Ag2AuTe3 (space group Immm) was studied in r2SCAN, where its mean Ag Bader volume equals 19.8 Å³, its mean Au Bader volume equals 22.2 Å³ and its mean Te Bader volume equals 28.5 Å³.
Within r2SCAN, TbCoSn2 (space group #2) is found to have a mean Tb Bader volume of 18.8 Å³, a mean Co Bader volume of 16.8 Å³ and a mean Sn Bader volume of 26.4 Å³.
Within r2SCAN, UCo3B2 (space group P6/mmm) is found to have an Im ε_inter at ħω = 3 eV of 19 and an Im ε_inter at ħω = 5 eV of 9.6.
Zr2Pd2Zn3 (space group #12) was studied in r2SCAN, where its average volume per atom equals 17 Å3/atom.
Ba3Pt4Ga2 (space group C2/m) was studied in r2SCAN, where its Ba 5d projected DOS at the Fermi level (states/eV per Ba atom) equals 0.35, its Pt 5d projected DOS at the Fermi level (states/eV per Pt atom) equals 0.19, its Ga 4s projected DOS at the Fermi level (states/eV per Ga atom) equals 0.073 and its Ga 4p projected DOS at the Fermi level (states/eV per Ga atom) equals 0.48.
Within r2SCAN+U, CrV3O8 (space group Cm) is found to have a density of states effective mass for electrons of 4.6 m₀, an electron effective density of states (Nc) at 300 K of 2.5e+20 per cm³, an energy offset of the next same-spin conduction band of 0.20 eV, a ΔE from CBM to opposite-spin CBM of 0.86 eV, an effective mass of holes of 5.9 m₀ and a density of states effective mass of holes of 9.1 m₀.
Within r2SCAN, Mg3Ag4Zn4 (space group I4/mmm) is found to have a CIELAB lightness of 86, a CIELAB a* (+ red, − green) of 0.00, a CIE 1976 b* coordinate of -2 and a chroma in the CIE L*a*b* colour space of 2.
Within HSE06, TlMgUCl6 (space group #163) is found to have a calculated energy gap of 3.1 eV.